Computed values

* Al on Ga's site near the interface of amorphous Al2O3 on amorphous InGaZnO4, 0.3 Å into the amorphous InGaZnO4 from interface 2, at a site bonded to 5 O: HISS (remark: one site in one model; involves a charge at which the stack's own anions bond to each other; not converged with the cell's size; the same calculation in HSE06 missed its lab check) defect effective U parameter centered on charge state +1 -0.54 eV
* orthorhombic (Pca2_1) HfO$_{2}$(001) ferroelectric capacitor with W(110) electrodes at zero bias, 8 cation planes thick, bcc W strained to fit the film, abrupt single-domain model, polarization counted from cubic fluorite, with 1/2 O removed for each outermost cation at its top interface, polarized away from the top interface, planes counted from the interface that the polarization points away from: r2SCAN+rVV10 (remark: not checked against measurements) Fermi-level density of states of cation layer 1 0.24 per eV per cation, Fermi-level density of states of cation layer 2 0.0098 per eV per cation, Fermi-level density of states of cation layer 3 0.00054 per eV per cation, Fermi-level density of states of cation layer 4 4.9e-05 per eV per cation, Fermi-level density of states of cation layer 5 5.7e-05 per eV per cation, Fermi-level density of states of cation layer 6 0.00063 per eV per cation
* rutile MgF$_{2}$ (space group P4$_{2}$/mnm), barium substitutional on magnesium: DD-RSH-CAM (remark: the host's gap may be too wide) (0/+1) level relative to the valence band maximum 3.30 eV, (0/+1) level's depth below the conduction band minimum 10.92 eV
* (101)-oriented α-cristobalite SiO$_{2}$ with 4.9 single surface silanol groups per square nanometer, etch step (*NH)2(*O)SiF + HF(g) + HF(g) → (*NH)2SiF2 + *OH + HF(g) (HF breaking the Si-O back bond, with a second HF as the proton's relay; NH in place of two of the site's O neighbours), 1.63 nm² cell: RPBE//r2SCAN+rVV10 (remark: r2SCAN+rVV10 missed its lab check on barriers; a higher saddle may lie on the way; the saddle covers only a later part of the step) activation energy E$_{a}$ with respect to the adsorbed reactant state 2.04 eV, E(TS) − E(separated reactants) 1.28 eV
* MoOCl$_{3}$ adsorbed on Mo(110) already carrying 14.3 Al adatoms per square nanometre, 1.12 nm² cell: rev-vdW-DF2 (remark: it may split as it lands) d$_{min}$(Mo–Al), adsorbate Mo to surface Al 2.57 Å, d$_{min}$(Cl–Al), adsorbate Cl to surface Al 2.29 Å, d$_{min}$(O–Al), adsorbate O to surface Al 1.80 Å, maximum Mo–Cl bond distance in the adsorbate 2.51 Å, intramolecular Mo–O bond length of the adsorbed species 1.85 Å
* Si0.5Ge0.5(100)-(2×1), with one H on each dimer atom, band of the antisymmetric N-C stretch of CH3 bonded to N (3 modes per cell) at the reacting site after the step Si-H* + Hf(NMe2)4 → Si-Hf(NMe2)3* + HNMe2, 1.2 nm² cell: rev-vdW-DF2 (remark: not checked against measurements; one random arrangement of the alloy; the product may have lower forms) out-of-plane IR intensity per cell 16 km/mol
* CH₂CCN* → CH₂CC* + N*, Al/Cu-terminated θ-CuAl₂(101): optB88-vdW//rev-vdW-DF2 (remark: not checked against measurements; the surface itself rearranges) reaction energy E$_{rxn}$, non-interacting separate adsorbates -0.96 eV
* reaction Ru(acac)2(CO)2* → Ru(acac)2(CO)* + CO* on Ru(10-15) precovered with 5.9 CO per nm², 1.69 nm² cell, acac: acetylacetonate: harmonic transition-state theory on rev-vdW-DF2 (remark: this method missed its lab check on clean surfaces' barriers; may be too fast, as any rise to the separated fragments isn't counted) log10 of the forward rate coefficient in s⁻¹ at 200 °C 12.3, log10 of the forward rate coefficient in s⁻¹ at 300 °C 12.4, log10 of the forward rate coefficient in s⁻¹ at 400 °C 12.4
* surface-bound Pt(c-CCHCHCHCH) on Pt (111): rev-vdW-DF2 (remark: an adsorbate's ring lies on the surface, and has nearly left its metal) total net Bader charge summed over the adsorbate atoms 0.09 e, work function shift on adsorption at 1 adsorbate per 1.29 nm² -0.89 eV, highest unscaled harmonic adsorbate frequency ω$_{max}$ 3106 cm-1
* adsorbate-free Cu(110), band of the Mo-Cl stretch of Cl bonded to Cu and Mo (one mode per cell) at the reacting site after the step MoO2Cl2 → MoO2Cl* + Cl*, 1.1 nm² cell: rev-vdW-DF2 (remark: not checked against measurements; the product may have lower forms) out-of-plane IR intensity per cell 6.4 km/mol
* Ti-alloyed polar Pca2₁ Hf$_{0.75}$Zr$_{0.25}$O$_{2}$ with Ti on 3.12% of cation sites, stress-free, one quasi-random Hf23Zr8TiO64 cell, single domain, axis 1 the long one and 3 along the polarization as counted from fluorite: DFT (PBEsol) (remark: not checked against measurements) d33 -2.1 pm/V, d31 -3.5 pm/V, d32 -2.2 pm/V, d15 -3.7 pm/V, d24 8.3 pm/V, clamped-film piezoelectric coefficient d33,f along c -3.90 pm/V
* bare In0.5Ga0.5As(110), surface As atom (bonded to Ga and 2 In, and to Si of the adsorbate; 0.4 Å below the adsorbate-free surface's top heavy atom) beside reacted SiH2I2 (split into H2ISi (on As) and I (on In)), coverage 0.69 per nm²: r2SCAN on r2SCAN+rVV10 geometries (remark: the alloy is an ordered stand-in; other products may be lower) Q$_{Bader}$ of As (ground state) -0.91 e, Bader atomic charge q(As) in the core-hole final state, hole charge counted -0.97 e
* bare Ge(100) in the p(2×2) buckled-dimer reconstruction, surface Ge atom (bonded to 3 Ge, and to Cl of the adsorbate; 0.5 Å below the adsorbate-free surface's top heavy atom) beside reacted Si2Cl6 (split into Cl5Si2 (on Ge) and Cl (on Ge)), coverage 0.78 per nm²: r2SCAN ΔSCF on r2SCAN+rVV10 geometries (remark: its lab check passed, but had no case like this; a 3p hole stands in for the 3d one; other products may be lower) Ge 3d5/2 binding energy (referenced to the vacuum level of the adsorbate-free surface, calibrated to one measured line) 34.32 eV, Ge 3d5/2 binding energy shift relative to the substrate peak 0.52 eV, initial-state contribution to the substrate-referenced germanium 3d5/2 binding-energy shift 0.32 eV, Ge 3d5/2 XPS shift due to final-state effects, measured from the substrate's own peak 0.20 eV
* gas-phase dissociation Mo(CO)5(SMe2)⁺ → Mo(CO)4(SMe2) + CO⁺: ωB97M-V//ωB97X-D3(BJ) (remark: not checked against measurements; far from the other functionals) D(0 K) 8.56 eV
* Y-doped tetragonal (P42/nmc) HfO$_{2}$ with Y on 6.25% of cation sites and compensating vacancies on 1.56% of O sites, clamped to the polar phase's (111) plane at +3% biaxial strain, in its own lowest orientation, one quasi-random Hf30Y2O63 cell: r2SCAN+rVV10 (remark: this method missed its lab check; the tetragonal cell is distorted, and is tetragonal only on average) total energy difference with respect to the Pca2_1 ferroelectric film -5.2 meV per formula unit
* a-InGaZnO$_{4}$, reaction Ga-O + HCl → Ga-Cl + H-O of one molecule with one Ga-O bond, at one 1.92 Å bond picked as typical, with the attacked Ga bonded to 5 O, and the leaving O to 1 Ga, 2 Zn and 1 In at angles of 102°, 105° and 109° to the bond, in the product: r2SCAN+rVV10 (remark: a learned potential made the glass; other bonds change too; the molecule falls apart with no barrier; the attacked bond doesn't fully break) q$_{Bader}$(attacked Ga) 1.89 e, leaving O Bader charge -1.30 e, Bader charge on the Cl atom of the molecule -0.62 e, QTAIM charge of the transferred H atom 0.64 e
* complex of Zr(CH$_{3}$)$_{2}$Cl$_{2}$ with Al(CH$_{3}$)$_{2}$Cl formed when Zr(CH$_{3}$)Cl$_{3}$ and Al(CH$_{3}$)$_{3}$ exchange ligands in the gas phase, singlet: ωB97X-D3(BJ) entropy relative to the separated reactants at 298 K and 1 bar -190.1 J/(mol K), bond length d_Zr–Al of the additional bond between the two reacting species 2.78 Å, Mayer bond index of the additional Zr–Al bond joining the two reactants 0.15, bond length d_Zr–C of the additional bond between the two reacting species 2.65 Å, Mayer bond index of the additional Zr–C bond joining the two reactants 0.33, total Hirshfeld charge of the reactant 1 fragment -0.11 e
* rhombohedral LaAlO$_{3}$, vanadium substitutional on aluminum, charge +2, atom: O with 1 V at 1.87 Å, 1 Al at 1.98 Å and 4 La at 2.56 to 2.94 Å, 1.9 Å from the defect: HSE06 ΔSCF on r2SCAN geometries (remark: such values missed their lab check) binding-energy shift of the O 1s photoemission peak from its position in the defect-free material 0.72 eV
* WOF$_{4}$(ads) → WOF$_{3}$(ads) + F(ads) on Si-terminated tetragonal WSi$_{2}$(112), N(CH$_{3}$)$_{2}$-precovered at 3.2 nm⁻², 1.24 nm² cell: rev-vdW-DF2 (remark: DFT didn't follow the whole path) W-F bond length in the transition state (breaking bond) 2.49 Å, magnitude of the imaginary frequency at the transition state in the rigid-slab approximation 68 cm-1, q$_{Bader}$(ads) at the TS -1.60 e, zero-point energy correction to the forward activation energy 0.00 eV
* attack by H$_{2}$O$_{2}$, with retention of its O–O bond, that ruptures the Y–O bond of an Y(OH)$_{2}$(H$_{2}$O)-OY(OH)$_{2}$(H$_{2}$O) cluster representing Y$_{2}$O$_{3}$ in aqueous medium, 3 further explicit waters, etchant at 1 mol/L, a path on which the metal first binds the new group: LC-ωPBE-D3(BJ)/SMD//B3LYP-D4 (remark: this method missed its lab check; the metal has fewer neighbors than in many solids, so may react far more easily than its film; the metal may hold too few waters; ωB97M-V's barriers on metals are below measured ones; forms with a further bridge, which can be much lower, were left out) activation free energy at 25 °C (largest rise from the reactants or any earlier minimum, on or off the pathway) 44.5 kJ mol⁻¹, log10 of the Eyring rate constant per bond (s⁻¹) at 25 °C and 1 M etchant 5.0
* SiHI$_{2}$ adsorbed on Ni/Si-terminated NiSi(111) precovered with 1.9 (EtCp) per nm², 1.54 nm² cell: rev-vdW-DF2 shortest Si(adsorbate)–Si(surface) bond length 2.37 Å, maximum I–Si bond distance in the adsorbate 2.52 Å, intramolecular Si–H bond length of the adsorbed species 1.50 Å
* amorphous Ga$_{2}$O$_{3}$, O atom (of a hydroxyl; neighbours Ga at 1.88 Å (which has 4 O), Ga at 1.96 Å (5 O); H at 0.982 Å; 0.98 Å from the defect) at interstitial H (charge +1; as a hydroxyl; nearest metals Ga at 2.5 Å, Ga at 2.5 Å, Ga at 2.7 Å, Ga at 2.9 Å and Ga at 3.1 Å): r2SCAN with half a core hole (remark: such values missed their lab check; a learned potential made the glass) O K-edge absorption onset shift relative to the same atom without the defect 1.77 eV, O K-edge absorption centroid shift relative to the same atom without the defect 1.25 eV
* amorphous In-Ga-Zn-O (In:Ga:Zn = 2:3:1), In atom (neighbours O at 2.08, 2.10, 2.11, 2.13 and 2.16 Å; nearest metal Ga at 2.88 Å), defect-free, quenched sample 8: HSE06 ΔSCF on r2SCAN geometries (remark: not checked against measurements; a learned potential made the glass) In 3d BE shift vs. mean In BE of the defect-free film -0.30 eV
* C interstitial near the Al$_{2}$O$_{3}$/4H-SiC(0001) interface, 1.7 Å into the 4H-SiC from interface 2, the C face, (000-1), of 4H-SiC against Al2O3, bonded to 2 C at charge +2, bonded to 2 C + 1 Si at charge -2: DFT (r2SCAN) (remark: one site in one model; shallow levels aren't counted; includes a wider rearrangement of the stack; the defect moves or rebonds away from this site) most stable defect charge state at the valence-band edge of 4H-SiC 2 e, thermodynamically stable charge state with the Fermi level at the 4H-SiC CBM -2 e
* the reaction Al(CH3)3* → Al(CH3)2* + CH3* on Al-terminated RuAl(100) precovered with 1.9 dmbd per nm², 1.61 nm² cell, dmbd: 2,3-dimethylbutadiene: r2SCAN+rVV10//rev-vdW-DF2 (remark: the same calculation in rev-vdW-DF2 missed its lab check on clean surfaces' barriers) transition-state energy relative to the adsorbed reactant 1.30 eV, transition-state energy referenced to the vapour-phase reactant -0.01 eV
* surface reaction Si$_{3}$H$_{8}$(a) → SiH$_{3}$SiH$_{2}$(a) + SiH$_{3}$(a) on Si-terminated CoSi$_{2}$(111) with Cl preadsorbed at 9.0 atoms nm⁻², 1.12 nm² cell: harmonic transition-state theory on optB88-vdW//rev-vdW-DF2 (remark: the same calculation in rev-vdW-DF2 missed its lab check on clean surfaces' barriers; the layer rearranges into a higher form than its reference, and a lower one may exist; an adsorbed state may be short-lived; the surface itself rearranges; may include a further rebuilding of the surface; only an estimate, as no saddle converged) log10 of the reverse rate constant in s⁻¹ at 300 °C, per site at unit coverages 9.9
* amorphous Ga-Zn oxide (Ga:Zn = 1:2), O atom (bonded to 1 Ga and 3 Zn; 3.04 Å from the defect) at interstitial H (charge +1; as a hydroxyl; nearest metals Ga at 2.4 Å, Zn at 2.5 Å, Zn at 2.6 Å, Zn at 2.8 Å and Ga at 2.9 Å): DFT (r2SCAN) (remark: not checked against measurements; a learned potential made the glass; includes a lasting rearrangement of the glass; without the cell's charged background, about 0.2 eV higher per unit of positive charge; with the core hole its sign may differ) initial-state ΔBE(O 1s) vs. the O mean in the defect-free film 0.27 eV, O 1s BE shift (initial state only, same atom, defective minus pristine) -0.17 eV
* H$_{3}$PO$_{4}$-assisted Si-N hydrolysis step in aqueous etching of SiCN (modeled by the SiF$_{3}$-NHSi(CH$_{3}$)$_{3}$ cluster), 3 further explicit waters, etchant at 1 mol/L, associative path: r2SCAN-D4/SMD//B3LYP-D4 (remark: this method missed its lab check; the change with temperature is unreliable; ωB97M-V's Si-N barriers are far below those from measured etch rates) log10 of the Eyring rate constant per bond (s⁻¹) at 80 °C and 1 M etchant 5.0, log10 of the Eyring rate constant per bond (s⁻¹) at 160 °C and 1 M etchant 5.8
* polar orthorhombic (Pca21) ZrO2 with Ga on 6.25% of the cation sites and compensating vacancies on 1.56% of the O sites, clamped to the polar phase's (001) plane at -3% biaxial strain, in its own lowest orientation, one quasi-random Zr30Ga2O63 cell: DFT (PBEsol) (remark: not checked against measurements) min(a$_{pc}$, b$_{pc}$, c$_{pc}$) 4.890 Å, b$_{pc}$ (a$_{pc}$ ≤ b$_{pc}$ ≤ c$_{pc}$) 5.090 Å, pseudocubic long-axis length 5.308 Å
* Pt(111)/monoclinic HfO$_{2}$(010)/Pt(111) stack, Hf atom (bonded to 5 O at 1.99 to 2.25 Å, 1 F at 2.11 Å and 1 Pt at 3.20 Å; bonded to the added F; 3.0 Å into the monoclinic HfO2(010) from the electrode's outer plane) at F on O's site (2.4 Å into the monoclinic HfO2(010) from the electrode's outer plane) in a stack: PBEsol ΔSCF on r2SCAN geometries (remark: atoms' shifts narrowly missed their lab check; one small model of the interface; the oxide's binding energies are probably too high) E$_{B}$^F(Hf 4f, solid) − E$_{B}$^V(Hf 4f, HfF$_{4}$ gas) -8.79 eV
* amorphous indium gallium oxide with an atomic In:Ga ratio of 1:2, O atom (of a hydroxyl; neighbours Ga at 1.88 Å (which has 4 O), Ga at 1.91 Å (5 O); H at 0.984 Å; 0.98 Å from the defect) at interstitial H (charge +1; as a hydroxyl; nearest metals Ga at 2.6 Å, Ga at 2.6 Å, Ga at 2.7 Å, Ga at 3.1 Å and In at 3.3 Å): LAK with a full core hole on r2SCAN geometries (remark: such values missed their lab check; a learned potential made the glass; includes a lasting rearrangement of the glass) O K-edge absorption onset shift relative to the same atom without the defect 1.82 eV, O K-edge absorption centroid shift relative to the same atom without the defect 1.17 eV
* Si$_{3}$H$_{8}$* dissociation to SiH$_{3}$SiHSiH$_{3}$* + H* on the (111) face of Si-terminated NiSi$_{2}$ carrying 1.7 PF$_{3}$ per nm², 1.15 nm² cell: r2SCAN+rVV10//rev-vdW-DF2 (remark: not checked against measurements; an adsorbed state may be short-lived) reaction energy E$_{rxn}$, non-interacting separate adsorbates -1.08 eV